Crystal & Space group & Functional & Result \\
\hline
YScRuPt & P4mm & DFT (r2SCAN) & small-sphere absorption in water over the 400–700 nm range 20 μm²/μm³; small-sphere absorption in water over the 700–1350 nm range 4.4 μm²/μm³ \\
Y2CoCrO6 & P21/c & r2SCAN+U & ΔE_f -2.91 eV atom⁻¹ \\
AlTi4Ge6Si & I-4m2 & DFT (r2SCAN) & imaginary part of the interband dielectric function at 0.5 eV 34; imaginary part of the interband dielectric function at 0.75 eV 41; imaginary part of the interband dielectric function at 1 eV 39; imaginary part of the interband dielectric function at 1.25 eV 29; imaginary part of the interband dielectric function at 1.5 eV 28; imaginary part of the interband dielectric function at 2 eV 26 \\
Na2NbO6As & C2/c & DFT (r2SCAN) & Nb-site V_zz 13.1 ×10²¹ V/m²; electric field gradient asymmetry η at the niobium nucleus 0.64; Nb quadrupolar coupling constant C_Q (absolute value) 102 MHz; frequency of the uppermost Nb NQR line 16.4 MHz; As-site V_zz -7.04 ×10²¹ V/m²; electric field gradient asymmetry η at the arsenic nucleus 0.48 \\
Sc4MgCo3 & P4/mmm & DFT (r2SCAN) & mean atomic volume 17.7 A^3/atom \\
ordered Na2.5Li0.5CoCO7P & P1 & r2SCAN+U shifted to the HSE06 gap & direct absorption onset at α = 1 μm⁻¹ 5.63 eV; calculated absorption onset energy minus bandgap 0.89 eV; direct absorption onset at α = 10 μm⁻¹ 6.50 eV; direct absorption coefficient at 589 nm 0.00 per μm; ideal solar cell efficiency η (thickness L = 0.5 μm, direct absorption) 0.0 % \\
BiZnSr2P & Cmc21 & hybrid DFT (HSE06) & calculated minimum direct energy gap 0.26 eV; calculated SOC-corrected band gap 0.10 eV; calculated lowest direct energy gap with spin–orbit effects 0.16 eV \\
RhAcTeO6 & P312 & DFT (r2SCAN) & bulk modulus B 143 GPa \\